| Formula | Symmetry | Method | Result |
|---|---|---|---|
| CaPt2Ge2 | No. 129 | r2SCAN meta-GGA | unscreened free-carrier plasma energy ħω_p 4.88 eV; minimum unscreened plasma energy over polarizations 2.04 eV; lowest plasmon excitation energy 15.05 eV; −ε1/ε2 at 633 nm 0.85; solar absorptance αs (opaque) 34 %; visible light transmittance of a 10 nm film 38 % |
| Fe5Ni4 | No. 139 | r2SCAN meta-GGA | unscreened free-carrier plasma energy ħω_p 6.51 eV; minimum unscreened plasma energy over polarizations 6.23 eV; lowest plasmon excitation energy 12.34 eV; −ε1/ε2 at 633 nm 0.36; solar absorptance αs (opaque) 32 %; visible light transmittance of a 10 nm film 21 % |
| AuIn2 | No. 12 | r2SCAN meta-GGA | unscreened free-carrier plasma energy ħω_p 6.73 eV; minimum unscreened plasma energy over polarizations 5.58 eV; lowest plasmon excitation energy 10.92 eV; −ε1/ε2 at 633 nm 0.59; solar absorptance αs (opaque) 25 %; visible light transmittance of a 10 nm film 13 % |
| Pd5CuZn2 | No. 55 | r2SCAN meta-GGA | unscreened free-carrier plasma energy ħω_p 4.09 eV; minimum unscreened plasma energy over polarizations 3.38 eV; −ε1/ε2 at 633 nm 0.37; solar absorptance αs (opaque) 35 %; visible light transmittance of a 10 nm film 26 %; width of the photon-energy range with hyperbolic dispersion 0.00 eV |